Task: estimate the DFT-PBEsol result for hexagonal Ba3La intermetallic [P-6m2, #187].
Answer: bulk elastic modulus 12 GPa

Q: What does EAM (force field) give for rhombohedral Ta2W4Ti intermetallic [R-3m, #166]?
A: The bulk elastic modulus is 223 GPa.